First-principles data

NdPaO₄ in #227 by first-order quasi-harmonic phonons in HSE06 (with r²SCAN's k-mesh correction) => volume at 300 K with vibrations by HSE06 13.75 Å³ per atom, share of the positive part of the expansion at 300 K that modes with a negative Grüneisen parameter cancel, by HSE06 0.00 %
Ca₂MgMoO₆ in #14 by first-order quasi-harmonic phonons in HSE06 (with r²SCAN's k-mesh correction) => volume at 300 K with vibrations by HSE06 11.63 Å³ per atom, share of the positive part of the expansion at 300 K that modes with a negative Grüneisen parameter cancel, by HSE06 0.00 %